PBEsol predicts that MgZn3S4 in Pm has an electron effective mass of 0.19 electron masses. LDA gives 2H-WS2 (-2.25% [11-20] uniaxial strain) (remark: doubtful) an electron effective mass of 0.45 electron masses. PBE gives Sr2HfZrO6 in P21/c an electron effective mass of 0.69 electron masses. PBE predicts that Ga5AlN6 in Cm has an electron effective mass of 0.20 electron masses. PBE gives Pb2Hg3S4Se in Imm2 an electron effective mass of 0.39 electron masses. PBE predicts that ordered Sn0.5Si0.5O2 in P2 has an electron effective mass of 0.48 electron masses. LDA predicts that LaGaTe3 in P3m1 has an electron effective mass of 0.84 electron masses. PW91 gives rhombohedral BaTiO3 an electron effective mass of 0.96 electron masses. Experimentally, BaTiO3 (P4mm) has an electron mass of 6.5 m_e (n-type). PBEsol predicts that willemite-II Si3N4 in I-43d (+2% biaxial strain in the (001) plane) has an electron effective mass of 0.55 electron masses. Measurements on Si3N4 (amorphous) find an electron mass of 0.5 m_e (film, approximate value). LDA gives h-BN in P63/mmc (-1.6% [1-100] uniaxial strain) an electron effective mass of 0.51 electron masses. PBE gives ordered Sc0.875In0.125N in P2/m (-3.6% [001] uniaxial strain) (remark: doubtful: the gap is so narrow that the bands may be inverted) an electron effective mass of 0.25 electron masses. PBE gives a two-dimensional crystal of Sn2GeMgO4 (remark: doubtful) an electron effective mass of 1.69 electron masses.